When monoclinic K2LaTh5O11N in #11 is calculated with DD-RSH-CAM, the calculated band gap by DD-RSH-CAM is 4.97 eV. When the (010) surface of Rh3In6Te in Fmm2 is calculated with DFT (r2SCAN), the surface energy is 1.01 J/m2. We ran HSE06+D3 on orthorhombic Cs-Ag compound CsAg in #63 and found that its formation energy is 0.16 eV/atom. We ran r2SCANh on triclinic strontium osmium tungsten oxide (Sr16OsW7O40) in #1 and found that its formation energy is -2.85 eV/atom. When a dilute solid solution of phosphorus in CaF2-type CoSi2 is calculated with DFT (r2SCAN), the heat of solution of P is -0.27 eV, the heat of solution of P at saturation is 0.18 eV, the change of volume by one atom of P is -1.1 Å³ and the excess of the heat at saturation over that from the element is 0.44 eV. When rhombohedral potassium scandium zirconium sulfide (KSc3Zr2S6) in #166 is calculated with DFT (r2SCAN), the density is 3.93 g/cm³, the cohesive energy is 5.43 eV/atom and the states at Fermi level is 0.597 per eV per atom. We ran r2SCAN+rVV10 on the (210) surface of BaTaO3 in Pm-3m and found that its surface energy is 1.58 J/m2. When alpha-LiUO2(AsO4) in #2 is calculated with hybrid DFT (HSE06), the calculated least direct gap is 4.56 eV and the calculated band gap with spin-orbit coupling is 4.26 eV. We ran r2SCAN+rVV10 on tetragonal zinc indium tin nitride (ZnIn2SnN4) in #121 and found that its magnetic moment is 0.00 μB/atom. When monoclinic InAlTiGeO6 in #5 is calculated with hybrid DFT (HSE06), the calculated band gap is 3.92 eV. We ran the study of doping limits (r2SCAN, against HSE06's band edges) on monoclinic mercury molybdenum oxide (HgMoO4) in #15 and found that its p-type doping limit above the valence-band top is 0.95 eV and its n-type doping limit below the conduction-band bottom is 0.64 eV. When Sn9As6OSe2 in Cm is calculated with DFT (r2SCAN), the magnetic moment is 0.00 μB/atom. We ran r2SCAN+rVV10 on the (11-23) face of rhombohedral (XeF2)(TeF6) in #148 and found that its surface energy is 0.09 J/m2. When the (3-2-12) face of rhombohedral titanium nitride (Ti6N7) in #148 is calculated with DFT (r2SCAN), the surface energy is 1.35 J/m2. We ran r2SCAN+rVV10 on the (0001) surface of Bi2Se in P-3m1 and found that its surface energy is 0.23 J/m2. We ran DFT (r2SCAN) on trigonal nickel platinum silicide (NiPtSi3) in #164 and found that its formation energy is -0.47 eV/atom. When trigonal Nd6CO7 in #149 is calculated with hybrid DFT (HSE06) (remark: 4f levels left out), the calculated least direct gap is 1.25 eV. We ran DFT (PBEsol) on monoclinic Ta-W-Mo compound Ta3W5Mo4(111) in #12 and found that its surface energy is 3.65 J/m2. When quadruple perovskite GdCu3Mn4O12 is calculated with DFT (r2SCAN), the bulk modulus is 230 GPa. When monoclinic Zn2Be2Se3S in #5 is calculated with DFT (r2SCAN), the bulk modulus is 76 GPa. We ran hybrid DFT (HSE06) on tetragonal copper magnesium oxide (Cu2Mg7O9) in #139 (remark: the magnetic order is undecided) and found that its magnetic moment is 0.00 μB/atom. We ran DFT-LDA on orthorhombic Ta-Pd compound TaPd2 in #71 and found that its bulk modulus is 251 GPa. We ran r2SCAN+U on Ba3Cr2O8 in C2 and found that its magnetic moment is 0.15 μB/atom. When rhombohedral W3MoAs8Te8 in #160 is calculated with optB86b-vdW, the calculated band gap is 0.46 eV.